First-principles data

- 4H-SiC (P63mc), interstitial H next to interstitial N, 4H polytype, charge 0, Cs symmetry, local vibrational mode: the highest of 8, mainly a stretch of C-H: r2SCAN meta-GGA fraction of the mode's kinetic energy localized on the defect's H atom 0.93, mode KE fraction on one C (1.09 Å from defect H) 0.07, angle of the mode eigenvector to the crystallographic c axis at the defect's hydrogen atom 42 degrees
- diamond-cubic Ge (Fd-3m), N on Ge's site next to Si on Ge's site, at the measured lattice, charge 0, Cs symmetry, local vibrational mode: the highest of 5, shared by the defect's Si and N: r2SCAN meta-GGA fraction of the mode's kinetic energy localized on the defect's N atom 0.75, fraction of the mode's kinetic energy localized on the defect's Si atom 0.24, angle of the mode eigenvector to a ⟨111⟩ axis at the defect's nitrogen atom 16 degrees
- α-Al2O3 (R-3c), C_Al-Zn_Al, charge +2, C1 symmetry, local vibrational mode: the highest of 3, mainly a stretch of O-C: r2SCAN meta-GGA fraction of the mode's kinetic energy localized on the defect's C atom 0.74, fraction of the mode's kinetic energy on one O atom 1.28 Å from the defect C atom 0.19, fraction of the mode's kinetic energy on one O atom 1.30 Å from the defect C atom 0.03, fraction of the mode's kinetic energy on one O atom 1.31 Å from the defect C atom 0.02, angle of the mode eigenvector to the crystallographic c axis at the defect's carbon atom 89 degrees
- Si, N_i-O_i, charge +1, Cs symmetry, local vibrational mode: the 2nd highest of 6: r2SCAN meta-GGA fraction of the mode's kinetic energy localized on the defect's N atom 0.69, mode KE fraction on one Si (1.72 Å from defect N) 0.19, mode KE fraction on one Si (1.74 Å from defect N) 0.08, fraction of the mode's kinetic energy localized on the defect's O atom 0.03, angle of the mode eigenvector to a ⟨100⟩ axis at the defect's nitrogen atom 24 degrees